According to HSE06 hybrid DFT, interstitial Ti in diamond cubic Si (total spin moment of 3 μB in the +1 charge state and 2 μB in the 0 charge state) (remark: this level is far from its measurements; such values missed their lab check) has a reorganisation energy λ for q = +1, starting at the q = 0 equilibrium geometry of 0.05 eV, a Huang–Rhys factor on the q = +1 potential energy surface, starting from the q = 0 structure of 1.6, a 1D effective phonon energy ħΩ, charge +1, +1/0 CCD of 29 meV, a reorganisation energy λ for q = 0, starting at the q = +1 equilibrium geometry of 0.04 eV, a Huang–Rhys factor on the q = 0 potential energy surface, starting from the q = +1 structure of 1.4 and a 1D effective phonon energy ħΩ, charge 0, +1/0 CCD of 27 meV. At the r2SCAN meta-GGA level, the complex formed by a W substitutional on In and a C substitutional on O in bixbyite In$_{2}$O$_{3}$ (charge +3, C1 symmetry, further mode above the host's phonon bands: the only one, largest on an O with 1 W, 3 In and 2 O as neighbours) shows a harmonic wavenumber ν̃ of 676 cm⁻¹. According to PW6B95-D3(BJ)//ωB97X-D3(BJ), the reactant complex of the gas-phase protolysis Ir(EtCp)(cod) + HCOOH → Ir(HCOO)(cod) + EtCpH (singlet; EtCpH: 1-ethylcyclopentadiene, cod: 1,5-cyclooctadiene) (remark: not checked against measurements) has an enthalpy minus the summed enthalpies of the isolated reactants, all at 298 K of -36.2 kJ/mol. According to r2SCAN on r2SCAN+rVV10 geometries, an O atom (bonded to O, In and Zn of the surface) of adsorbed atomic O on bare amorphous InGaZnO4 (coverage 0.86 per nm²) (remark: one small patch, and a learned potential made the glass; a bond of the surface opens) has a Bader effective charge of oxygen in the ground state of -0.67 e. At the r2SCAN with semicore states level, an In atom (bonded to 6 O at 2.09 to 2.41 Å) in amorphous 2:3:1 indium-gallium-zinc oxide (quenched sample no. 2, free of defects) (remark: such values missed their lab check, which had only other elements; a learned potential made the glass) shows a ¹¹⁵In quadrupolar coupling constant C_Q of -277 MHz. At the r2SCAN+rVV10 level, XeF$_{2}$ adsorbed on the clean Ir(111) surface (coverage 0.98 per nm², reacted: split into Xe (on Ir) and 2 × F (on Ir), 2 Xe-F bonds opened) shows a q$_{Bader}$(adsorbate), summed over its original atoms of -1.05 e and a work function shift upon adsorption of 0.05 eV. According to r2SCAN ΔSCF on r2SCAN+rVV10 geometries, a surface O atom (bonded to H and 2 La, and to Zr of the adsorbate; donating an H bond to O; 0.1 Å above the adsorbate-free surface's top heavy atom) beside the adsorbed product of the step O-H* + ZrCp(NMe2)3 → O-Zr(C5H5)(NMe2)2* + HNMe2 on La$_{2}$O$_{3}$(0001) (hexagonal, hydroxylated, 10.0 OH/nm²) (areal coverage of 0.83 per square nanometer) (remark: its lab check passed, but had no case like this; one of several forms of this termination; the surface is metastable, as it has a lower form; the substrate's O line converged slowly; the product may have lower forms; a little less sure, as it converged slowly) has an O 1s BE shift from the substrate signal of 2.51 eV and a final-state term of ΔE$_{B}$(O 1s) relative to the substrate peak of 1.13 eV. At the HSE06-D3//r2SCAN+rVV10 level, butanal adsorbed on amorphous Si3N4 with 4.3 NH2 and 4.3 NH per nm² (non-dissociative adsorption, θ = 0.86 nm⁻²) (remark: not checked against measurements; one small patch, and a learned potential made the glass; the surface is metastable, as it has a lower form; at best metastable, as a reacted form is lower in r2SCAN+rVV10) shows a ΔE$_{ads}$ (negative means binding) of -0.83 eV. According to r2SCAN+rVV10, perovskite SrTiO3 with 2 La for Sr and 1 Sr vacancy in 4 formula units (lowest arrangement found, stress-free, space group Amm2) (remark: not checked against measurements) has a mean La–X distance (X = bonded atom) of 2.639 Å, a shortest La bond length of 2.524 Å, an effective coordination number (ECoN) of La of 10.9, a Δr$_{max}$(La) from the ideal site of 0.06 Å, a mean Sr–X distance (X = bonded atom) of 2.731 Å and a shortest Sr bond length of 2.584 Å. At the RPBE on rescaled rev-vdW-DF2 geometries level, H outdiffusion at Ru(10$\bar{1}$5) (stepped surface) (H coverage 1.0 nm⁻², lowest-energy subsurface site (depth ≤ 2.15 Å) → lowest-energy adsorption site) shows an overall activation energy (no ZPE) of 0.25 eV. According to transition-state theory on HSE06-D3(BJ)//r2SCAN+rVV10, the reaction O-Si(nPr)(OMe)2* + H2O → O-Si(nPr)(OH)(OMe)* + MeOH (co-reactant's ligand exchange; following O-H* + Si(nPr)(OMe)3 → O-Si(nPr)(OMe)2* + MeOH; the grafted Si is bonded to one O of the surface) on amorphous SiO2 with 4.1 OH per nm² (1.45 nm² cell) (remark: r2SCAN+rVV10 missed its lab check on barriers; one patch of a glass that a learned potential made) has a base-10 logarithm of the per-site rate (s⁻¹, per free site) of barrier crossing from the gas at 1 Torr and 100 °C of -8.2, a base-10 logarithm of the per-site rate (s⁻¹, per free site) of barrier crossing from the gas at 1 Torr and 200 °C of -6.3, a base-10 logarithm of the per-site rate (s⁻¹, per free site) of barrier crossing from the gas at 1 Torr and 300 °C of -5.0, a base-10 logarithm of the per-site rate (s⁻¹, per free site) of barrier crossing from the gas at 1 Torr and 400 °C of -4.0, a lg(k/s⁻¹), adsorbed state → TS, at 100 °C of -1.2 and a lg(k/s⁻¹), adsorbed state → TS, at 200 °C of 1.5. According to r2SCAN meta-GGA, Si at the Σ3 symmetric tilt boundary with (112) boundary plane and [1$\bar{1}$0] tilt axis in fcc Cu (one segregated atom for every 0.63 nm² of boundary) (remark: only its sign was checked against measurements) has a change in ideal work of separation per segregant atom, Rice-Wang thermodynamic model, segregant remaining at its as-fractured site (negative if embrittling) of -0.25 eV and a ΔW$_{sep}$ per unit area, no solute redistribution after cleavage of -0.06 J/m2.